{"compound": "hexagonal diamond (C)", "system": "(10-11) surface plane, 4.8 Å film, hydrogen-capped", "method": "WC", "CBM depth below vacuum [eV]": 0.81}
{"compound": "Co2GeS2Se", "space_group": "P21", "system": "(001) surface, 11.1 Å film", "method": "PBE", "CBM depth below vacuum [eV]": 4.90}
{"compound": "α-PbO", "space_group": "P4/nmm", "system": "sheet, 2 layers", "method": "rev-vdW-DF2", "CBM depth below vacuum [eV]": 2.48}
{"compound": "GaS", "system": "In_Ga defect in a sheet, 1 in 18", "method": "LDA", "CBM depth below vacuum [eV]": 4.29}
{"compound": "rhombohedral BiSbTe3", "space_group": "R3m, No. 160", "system": "freestanding sheet, 2 layers", "method": "r2SCAN+rVV10", "remark": "doubtful", "CBM depth below vacuum [eV]": 4.43}
{"compound": "trigonal BiAlS3", "space_group": "P3m1, No. 156", "system": "freestanding sheet, 2 layers", "method": "r2SCAN+D4", "remark": "doubtful", "CBM depth below vacuum [eV]": 3.33}
{"compound": "SnSi5", "space_group": "P3m1", "system": "(11-20) surface, 6.0 Å film, hydrogen-capped", "method": "PBE", "CBM depth below vacuum [eV]": 3.37}
{"compound": "(010) monoclinic Ga4Al2Sb3As3 surface", "space_group": "Cm, No. 8", "system": "18.8 Å film", "method": "PBE", "CBM depth below vacuum [eV]": 4.17}
{"compound": "(010) monoclinic PbSn2O3 surface", "space_group": "P2_1/m, No. 11", "system": "5.9 Å film", "method": "HSE06@PBE", "CBM depth below vacuum [eV]": 3.38}
{"compound": "(110) cubic CdSe surface", "space_group": "F-43m, No. 216", "system": "4.3 Å film", "lab value": "CdSe (wurtzite, P63mc): electron affinity 4.95 eV (300 K)", "method": "HSE06@PBE", "CBM depth below vacuum [eV]": 3.56}
{"compound": "Mg3H2Cl4", "space_group": "I4/mmm", "system": "(100) surface, 7.3 Å film", "method": "HSE06@PBE", "CBM depth below vacuum [eV]": 2.59}
{"compound": "(010) monoclinic ordered Sc0.75Al0.25N surface", "space_group": "C2/m, No. 12", "system": "6.2 Å film", "method": "r2SCAN", "remark": "doubtful: the cells may differ in a second way, such as a distortion that only some of them made, so their differences needn't come from the stated change", "CBM depth below vacuum [eV]": 2.18}
{"compound": "(11-20) rhombohedral ordered Li2S0.5Se0.5 surface", "space_group": "R-3m, No. 166", "system": "4.2 Å film", "method": "revTPSS", "CBM depth below vacuum [eV]": 1.67}
{"compound": "(110) ZB GaAs surface", "system": "10.1 Å film", "lab value": "electron affinity 4.07 eV (single crystal, (110) face, photoelectric threshold minus gap)", "method": "PBEsol", "CBM depth below vacuum [eV]": 4.27}
{"compound": "GaAlSb2", "space_group": "R3m", "system": "(11-20) surface, 4.4 Å film", "method": "revPBE", "CBM depth below vacuum [eV]": 3.45}
{"compound": "(001) monoclinic Hg2P3Cl surface", "space_group": "C2/c, No. 15", "system": "3.7 Å film", "method": "PBEsol", "CBM depth below vacuum [eV]": 3.45}
{"compound": "θ-Al2O3", "space_group": "C2/m", "system": "(001) surface, 16.5 Å film", "lab value": "Al2O3 (phase not stated): electron affinity 1.35 eV", "method": "BLYP", "CBM depth below vacuum [eV]": 3.51}
{"compound": "(110) zinc-blende CdS surface", "system": "6.2 Å film", "lab value": "CdS (P63mc): electron affinity 4.5 eV (approximate value)", "method": "PBE", "CBM depth below vacuum [eV]": 4.02}
{"compound": "(100) orthorhombic ordered Sn0.25Si0.75 surface", "space_group": "Pmn2_1, No. 31", "system": "10.1 Å film, hydrogen-capped", "method": "HSE06@PBE", "CBM depth below vacuum [eV]": 3.36}
{"compound": "β-HfNBr", "system": "freestanding sheet, 1 layer", "method": "PBE+D3(BJ)", "CBM depth below vacuum [eV]": 4.19}
{"compound": "(10-10) wurtzite GaP surface", "space_group": "P6_3mc, No. 186", "system": "13.3 Å film", "lab value": "GaP (cubic, F-43m): electron affinity 3.8 eV", "method": "PBEsol", "CBM depth below vacuum [eV]": 3.96}
{"compound": "Cd2Zn2S3Te", "space_group": "P3m1", "system": "(11-20) surface, 4.0 Å film", "method": "r2SCAN", "CBM depth below vacuum [eV]": 3.17}
{"compound": "AsSbSe2Te", "space_group": "R3m", "system": "sheet, 1 layer", "method": "PBE+D3(BJ)", "remark": "doubtful", "CBM depth below vacuum [eV]": 4.61}
{"compound": "TlGaTe2", "space_group": "I4/mcm", "system": "(100) surface, 12.5 Å film", "method": "r2SCAN", "CBM depth below vacuum [eV]": 4.58}
{"compound": "(001) orthorhombic TiO2 surface", "space_group": "Pnma, No. 62", "system": "4.5 Å film", "lab value": "TiO2 (rutile, P42/mnm): electron affinity 3.9 eV (approximate)", "method": "PBE", "CBM depth below vacuum [eV]": 4.20}
{"compound": "(001) orthorhombic BiF3 surface", "space_group": "Pnma, No. 62", "system": "7.6 Å film", "method": "PBEsol", "CBM depth below vacuum [eV]": 3.37}
{"compound": "(100) orthorhombic ordered CdSe0.5Te0.5 surface", "space_group": "Pmn2_1, No. 31", "system": "6.7 Å film", "method": "PBEsol", "CBM depth below vacuum [eV]": 3.87}
{"compound": "ordered GaSe0.5S0.5", "system": "freestanding sheet", "method": "PBE+D3", "CBM depth below vacuum [eV]": 4.02}
{"compound": "monoclinic MoSSe", "space_group": "Pm, No. 6", "system": "freestanding sheet, 1 layer", "method": "LDA", "remark": "doubtful", "CBM depth below vacuum [eV]": 4.55}
{"compound": "(100) alpha-CdSO4 surface", "space_group": "Pmn2_1, No. 31", "system": "13.2 Å film", "method": "PBE+D3", "CBM depth below vacuum [eV]": 4.81}
{"compound": "γ-GaSe", "space_group": "R3m, No. 160", "system": "freestanding sheet, 4 layers", "lab value": "GaSe (phase not stated): electron affinity 3.35 eV", "method": "rev-vdW-DF2", "remark": "doubtful", "CBM depth below vacuum [eV]": 4.46}
{"compound": "(010) orthorhombic ordered Si0.25Ge0.75 surface", "space_group": "Imm2, No. 44", "system": "13.1 Å film, hydrogen-capped", "method": "HSE06", "CBM depth below vacuum [eV]": 3.60}